Simulation summary

HSE06 (partly with r2SCAN force constants) + T-matrix and Boltzmann transport run on β-silicon carbide, substitutional lithium on the silicon site (Li_Si), neutral, 3 unpaired electrons, 1e20 defects/cm³ (remark: the same calculation in r2SCAN missed its lab check; leaves out scattering by the defect's spin or reorientation; may not be converged in the phonon mesh; the change in the bonds probably reaches beyond the atoms calculated; from a small supercell, whose images affect the defect strongly) finished: κ_lat at 300 K with boundary scattering (L = 20 nm) = 29.1 W/mK, κ_lat at 300 K with boundary scattering (L = 100 nm) = 61.7 W/mK, κ_lat at 300 K with boundary scattering (L = 1000 nm) = 108 W/mK